## Li2CaI4 [Cmmm]
GGA-PBEsol results
wavenumber of the lowest-lying optical phonon at the Brillouin zone centre (negative if imaginary): 39.70 cm^-1
one-third of the trace of the high-frequency dielectric tensor: 4.160
directionally averaged long-wavelength refractive index: 2.040

## Pt2Ti3W [P4/mmm, no. 123]
MACE-MPA-0 (machine-learned potential) results
wavenumber of the lowest-lying optical phonon at the Brillouin zone centre (negative if imaginary): 73.42 cm^-1

## GeMn2 [P63/mmc, no. 194], [0001], [11-20] shear strain component = +4.5%
MACE-MPA-0 (machine-learned potential) results
wavenumber of the lowest-lying optical phonon at the Brillouin zone centre (negative if imaginary): -51.97 cm^-1

## Ge2MgO5Zn2 [R3m, no. 160]
SevenNet-l3i5 (machine-learned potential) results
wavenumber of the lowest-lying optical phonon at the Brillouin zone centre (negative if imaginary): -34.95 cm^-1

## TiAs2S6 [R3], -1.5% biaxial strain in the (0001) plane
HSE06+D3 results
wavenumber of the lowest-lying optical phonon at the Brillouin zone centre (negative if imaginary): 96.27 cm^-1

## Co2Y3Zn [P4/mmm, no. 123]
HSE results
wavenumber of the lowest-lying optical phonon at the Brillouin zone centre (negative if imaginary): 82.20 cm^-1

## Ag2GeS2Te [Cmc21, no. 36]
DFT-LDA results
wavenumber of the lowest-lying optical phonon at the Brillouin zone centre (negative if imaginary): 23.39 cm^-1

## YCoAl2 [Cmcm], +1.5% uniaxial strain along [100], other dimensions held
PET-OMat-S (machine-learned potential) results
wavenumber of the lowest-lying optical phonon at the Brillouin zone centre (negative if imaginary): 111.4 cm^-1

## Cd2Pb4S3Se3 [C2/m, no. 12], uniaxial [010] strain of +0.75%
GGA-PBEsol results
wavenumber of the lowest-lying optical phonon at the Brillouin zone centre (negative if imaginary): -32.77 cm^-1

## NbTa2 [Fd-3m]
PET-MAD-S 1.6 (machine-learned potential) results
wavenumber of the lowest-lying optical phonon at the Brillouin zone centre (negative if imaginary): 77.16 cm^-1

## CdCu2Se2SiTe2 [C2, no. 5]
GGA-PBEsol results
wavenumber of the lowest-lying optical phonon at the Brillouin zone centre (negative if imaginary): 43.18 cm^-1

## β-GaSe, at 0.5 GPa
r2SCAN+D3(BJ) results
remark: doubtful: the differences between the cells may be largely numerical noise or rounding
wavenumber of the lowest-lying optical phonon at the Brillouin zone centre (negative if imaginary): 27.78 cm^-1

## Hf4RhZn [P4/mmm, no. 123]
HSE results
wavenumber of the lowest-lying optical phonon at the Brillouin zone centre (negative if imaginary): 60.85 cm^-1

## COTi2 [P4/mmm, no. 123]
HSE results
wavenumber of the lowest-lying optical phonon at the Brillouin zone centre (negative if imaginary): 251.8 cm^-1

## BeHgS2Se2Zn2 [P2, no. 3], [001], [010] shear strain component = +4.5%
HSE results
wavenumber of the lowest-lying optical phonon at the Brillouin zone centre (negative if imaginary): 50.05 cm^-1

## GaInYZr [P4mm, no. 99]
SevenNet-l3i5 (machine-learned potential) results
wavenumber of the lowest-lying optical phonon at the Brillouin zone centre (negative if imaginary): 82.47 cm^-1

## CuNi2Zr [I-4m2, no. 119]
SevenNet-l3i5 (machine-learned potential) results
wavenumber of the lowest-lying optical phonon at the Brillouin zone centre (negative if imaginary): 149.5 cm^-1

## AlAs4GaIn2 [P-4m2, no. 115]
GGA-PBEsol results
wavenumber of the lowest-lying optical phonon at the Brillouin zone centre (negative if imaginary): 48.77 cm^-1
Tr(κ_L)/3 at 300 K: 15.93 W m-1 K-1
phonon thermal conductivity perpendicular to the c-axis at 300 K: 17.41 W m-1 K-1
c-axis lattice thermal conductivity at 300 K: 12.98 W m-1 K-1
orientation-averaged phonon thermal conductivity at 300 K for isotopically pure material: 15.98 W m-1 K-1

## CaPtSiSn2 [I4mm, no. 107]
GGA-PBEsol results
wavenumber of the lowest-lying optical phonon at the Brillouin zone centre (negative if imaginary): 76.73 cm^-1

## Al4Pt2Ru [R-3m, no. 166], uniaxial [0001] strain of +2%
r²SCAN results
wavenumber of the lowest-lying optical phonon at the Brillouin zone centre (negative if imaginary): 96.41 cm^-1

## Cu2Hf [P6/mmm, no. 191], +1.5% equibiaxial strain in (0001)
r²SCAN results
remark: doubtful
wavenumber of the lowest-lying optical phonon at the Brillouin zone centre (negative if imaginary): 117.3 cm^-1

## TiAuAl2 [P4/mmm]
GGA-PBEsol results
wavenumber of the lowest-lying optical phonon at the Brillouin zone centre (negative if imaginary): 133.0 cm^-1
phonon contribution to the basal-plane electrical resistivity at 300 K: 14.34 μΩ cm
c-axis ρ_e-ph at 300 K: 11.37 μΩ cm
λ: 0.243
mean free path of electrons at 300 K: 10.29 nm

## AgAlS4Si [I-4, no. 82]
PET-MAD-S 1.6+D3(BJ) (machine-learned potential) results
wavenumber of the lowest-lying optical phonon at the Brillouin zone centre (negative if imaginary): 64.58 cm^-1
Tr(κ_L)/3 at 300 K: 2.699 W m-1 K-1
phonon thermal conductivity perpendicular to the c-axis at 300 K: 2.721 W m-1 K-1
c-axis lattice thermal conductivity at 300 K: 2.656 W m-1 K-1
orientation-averaged phonon thermal conductivity at 300 K for isotopically pure material: 2.718 W m-1 K-1

## AlIrNbTi [F-43m, no. 216]
HSE results
remark: not the ground state
wavenumber of the lowest-lying optical phonon at the Brillouin zone centre (negative if imaginary): 170.1 cm^-1

## mazorite (Ba3O8P2)
r²SCAN results
wavenumber of the lowest-lying optical phonon at the Brillouin zone centre (negative if imaginary): 66.86 cm^-1
one-third of the trace of the high-frequency dielectric tensor: 3.111
directionally averaged long-wavelength refractive index: 1.764
optical birefringence (extraordinary minus ordinary): -0.006
observed: refractive index = 1.645 (at 589 nm, greatest principal value)

## Al3GaN4 [P3m1, no. 156], uniaxial [0001] strain of +2.4%
r²SCAN results
wavenumber of the lowest-lying optical phonon at the Brillouin zone centre (negative if imaginary): 125.6 cm^-1
Tr(κ_L)/3 at 300 K: 149.6 W m-1 K-1
phonon thermal conductivity perpendicular to the c-axis at 300 K: 183.2 W m-1 K-1
c-axis lattice thermal conductivity at 300 K: 82.29 W m-1 K-1
orientation-averaged phonon thermal conductivity at 300 K for isotopically pure material: 155.0 W m-1 K-1

## Hf2Sn [Cmmm, no. 65]
optB88-vdW results
wavenumber of the lowest-lying optical phonon at the Brillouin zone centre (negative if imaginary): 73.27 cm^-1

## CuO2Sb2Y2Zn [P-4m2, no. 115]
r²SCAN results
wavenumber of the lowest-lying optical phonon at the Brillouin zone centre (negative if imaginary): 55.86 cm^-1

## IrRh3 [Pm-3m, no. 221], +3% [001] uniaxial strain, lateral dimensions fixed
r²SCAN results
wavenumber of the lowest-lying optical phonon at the Brillouin zone centre (negative if imaginary): 136.8 cm^-1

## INSn [P4/nmm, no. 129]
optB88-vdW results
wavenumber of the lowest-lying optical phonon at the Brillouin zone centre (negative if imaginary): -59.08 cm^-1

## CsMg4P3 [P4/mmm, no. 123], in the CsMg4As3 lattice
GGA-PBEsol results
wavenumber of the lowest-lying optical phonon at the Brillouin zone centre (negative if imaginary): 24.63 cm^-1
one-third of the trace of the high-frequency dielectric tensor: 6.678
directionally averaged long-wavelength refractive index: 2.584

## F4LiY [P4/mmm, no. 123]
DFT-LDA results
wavenumber of the lowest-lying optical phonon at the Brillouin zone centre (negative if imaginary): 52.07 cm^-1